Simulation summary

At the DFT (r2SCAN) level, a nearest-neighbor Vac_O–Vac_Zr pair in HfZrO4 in Pc (ordered alloy, ground-state structure in each charge state) (remark: not checked against measurements) shows a lowest principal value of the defect elastic dipole, q = -2, Fermi energy at the valence-band maximum (expansion positive) of 0.4 eV, an intermediate principal value of the force dipole tensor (elastic dipole, positive for dilation of the crystal) in the -2 charge state, EF at the valence band top of 6.7 eV and a highest principal component of the elastic dipole tensor, P_max (charge state -2, Fermi level at the valence band maximum, positive for expansion of the host) of 14.6 eV.

At the DD-r2SCAN level, Al on C's site next to B on C's site in C in Fd-3m (in its lowest form at each charge) shows a lowest principal value of the force dipole tensor at defect charge q = 0 (positive when it dilates the crystal) of 19.1 eV, a P2 (q = 0), elastic dipole tensor eigenvalue with P1 ≤ P2 ≤ P3 (positive for expansion) of 37.7 eV and a largest eigenvalue of the defect force-dipole tensor at charge 0 (positive when the defect expands the lattice) of 37.7 eV.

At the DFT (r2SCAN) level, a nearest-neighbor O_N–Vac_N pair in B1 ZrN (in the energetically most favorable arrangement on its migration route) (remark: a rival form or path lies close; not checked against measurements) shows a lowest principal value of the force dipole tensor (positive when it dilates the crystal) of 0.2 eV, a P2, elastic dipole tensor eigenvalue with P1 ≤ P2 ≤ P3 (positive for expansion) of 0.7 eV and a largest principal value of the elastic dipole tensor (positive for lattice expansion) of 0.9 eV.

According to hybrid DFT (HSE06), a nearest-neighbor As_Si–Vac_O pair in quartz (SiO2) in P3221 (lowest-energy structure taken separately for each charge) (remark: not checked against measurements) has a lowest principal value of the defect elastic dipole, q = -1, Fermi energy at the valence-band maximum (expansion positive) of -3.7 eV, an intermediate principal value of the force dipole tensor (elastic dipole, positive for dilation of the crystal) in the -1 charge state, EF at the valence band top of 1.2 eV and a highest principal component of the elastic dipole tensor, P_max (charge state -1, Fermi level at the valence band maximum, positive for expansion of the host) of 5.6 eV.

At the DFT (r2SCAN) level, B on Al's site next to a vacancy of N in wurtzite AlN in P63mc (in its lowest form at each charge) (remark: not checked against measurements) shows a lowest principal value of the defect elastic dipole, q = +1, Fermi energy at the valence-band maximum (expansion positive) of -19.1 eV, an intermediate principal value of the force dipole tensor (elastic dipole, positive for dilation of the crystal) in the +1 charge state, EF at the valence band top of -12.3 eV and a highest principal component of the elastic dipole tensor, P_max (charge state +1, Fermi level at the valence band maximum, positive for expansion of the host) of -1.6 eV.

According to DFT (r2SCAN), C on N's site in BN in F-43m (in its lowest form at each charge) (remark: not checked against measurements) has a lowest principal value of the force dipole tensor at defect charge q = 0 (positive when it dilates the crystal) of 2.6 eV, a P2 (q = 0), elastic dipole tensor eigenvalue with P1 ≤ P2 ≤ P3 (positive for expansion) of 6.5 eV and a largest eigenvalue of the defect force-dipole tensor at charge 0 (positive when the defect expands the lattice) of 6.5 eV.

According to DFT (r2SCAN), a nearest-neighbor Vac_O–Vac_Zr pair in baddeleyite (ZrO2) (lowest-energy structure taken separately for each charge) (remark: not checked against measurements) has a lowest principal value of the defect elastic dipole, q = -2, Fermi energy at the valence-band maximum (expansion positive) of 0.1 eV, an intermediate principal value of the force dipole tensor (elastic dipole, positive for dilation of the crystal) in the -2 charge state, EF at the valence band top of 3.0 eV and a highest principal component of the elastic dipole tensor, P_max (charge state -2, Fermi level at the valence band maximum, positive for expansion of the host) of 9.7 eV.

According to DD-r2SCAN, Co_Si in zinc-blende SiGe (ordered alloy, ground-state structure in each charge state) (remark: not checked against measurements) has a lowest principal value of the force dipole tensor at defect charge q = 0 (positive when it dilates the crystal) of -3.7 eV, a P2 (q = 0), elastic dipole tensor eigenvalue with P1 ≤ P2 ≤ P3 (positive for expansion) of -3.7 eV and a largest eigenvalue of the defect force-dipole tensor at charge 0 (positive when the defect expands the lattice) of 3.6 eV.

According to DD-r2SCAN, a nearest-neighbor N_O–H_i pair in ZnO (lowest-energy structure taken separately for each charge) (remark: not checked against measurements) has a lowest principal value of the defect elastic dipole, q = +1, Fermi energy at the valence-band maximum (expansion positive) of 7.4 eV, an intermediate principal value of the force dipole tensor (elastic dipole, positive for dilation of the crystal) in the +1 charge state, EF at the valence band top of 8.7 eV and a highest principal component of the elastic dipole tensor, P_max (charge state +1, Fermi level at the valence band maximum, positive for expansion of the host) of 10.4 eV.

According to DFT (r2SCAN), a nearest-neighbor F_C–N_C pair in 4H-SiC in P63mc (lowest-energy structure taken separately for each charge) (remark: the pair may not be bound; not checked against measurements) has a lowest principal value of the defect elastic dipole, q = +2, Fermi energy at the valence-band maximum (expansion positive) of -6.5 eV, an intermediate principal value of the force dipole tensor (elastic dipole, positive for dilation of the crystal) in the +2 charge state, EF at the valence band top of -0.2 eV and a highest principal component of the elastic dipole tensor, P_max (charge state +2, Fermi level at the valence band maximum, positive for expansion of the host) of 15.7 eV.

According to hybrid DFT (HSE06), a nearest-neighbor O_F–Vac_Ca pair in α-CaF2 (lowest-energy structure taken separately for each charge) (remark: the supercell may bias an open shell's anisotropy; not checked against measurements) has a lowest principal value of the defect elastic dipole, q = -2, Fermi energy at the valence-band maximum (expansion positive) of 10.7 eV, an intermediate principal value of the force dipole tensor (elastic dipole, positive for dilation of the crystal) in the -2 charge state, EF at the valence band top of 10.9 eV and a highest principal component of the elastic dipole tensor, P_max (charge state -2, Fermi level at the valence band maximum, positive for expansion of the host) of 11.0 eV.

According to DFT (r2SCAN), a nearest-neighbor P_Si–Vac_Si pair in fluorite-type CoSi2 in Fm-3m (in the energetically most favorable arrangement on its migration route) (remark: not checked against measurements) has a lowest principal value of the force dipole tensor (positive when it dilates the crystal) of -8.5 eV, a P2, elastic dipole tensor eigenvalue with P1 ≤ P2 ≤ P3 (positive for expansion) of -7.8 eV and a largest principal value of the elastic dipole tensor (positive for lattice expansion) of -6.9 eV.

According to RPBE, a nearest-neighbor Ti_Ta–Vac_Ta pair in theta-TaN (in the energetically most favorable arrangement on its migration route) (remark: not checked against measurements) has a lowest principal value of the force dipole tensor (positive when it dilates the crystal) of -26.6 eV, a P2, elastic dipole tensor eigenvalue with P1 ≤ P2 ≤ P3 (positive for expansion) of -4.0 eV and a largest principal value of the elastic dipole tensor (positive for lattice expansion) of -3.4 eV.

According to DD-r2SCAN, a nearest-neighbor P_Si–Vac_O pair in zircon-type HfSiO4 (lowest-energy structure taken separately for each charge) (remark: not checked against measurements) has a lowest principal value of the defect elastic dipole, q = -1, Fermi energy at the valence-band maximum (expansion positive) of 1.0 eV, an intermediate principal value of the force dipole tensor (elastic dipole, positive for dilation of the crystal) in the -1 charge state, EF at the valence band top of 1.3 eV and a highest principal component of the elastic dipole tensor, P_max (charge state -1, Fermi level at the valence band maximum, positive for expansion of the host) of 4.1 eV.

According to hybrid DFT (HSE06), a nearest-neighbor C_Ge–H_i pair in Ge (lowest-energy structure taken separately for each charge) has a lowest principal value of the defect elastic dipole, q = -1, Fermi energy at the valence-band maximum (expansion positive) of -12.2 eV, an intermediate principal value of the force dipole tensor (elastic dipole, positive for dilation of the crystal) in the -1 charge state, EF at the valence band top of -12.2 eV and a highest principal component of the elastic dipole tensor, P_max (charge state -1, Fermi level at the valence band maximum, positive for expansion of the host) of 3.1 eV.

According to DD-r2SCAN, Zn on Si's site next to a vacancy of Si in diamond cubic Si in Fd-3m (in its lowest form at each charge) has a lowest principal value of the defect elastic dipole, q = -1, Fermi energy at the valence-band maximum (expansion positive) of -24.4 eV, an intermediate principal value of the force dipole tensor (elastic dipole, positive for dilation of the crystal) in the -1 charge state, EF at the valence band top of -13.7 eV and a highest principal component of the elastic dipole tensor, P_max (charge state -1, Fermi level at the valence band maximum, positive for expansion of the host) of -6.3 eV.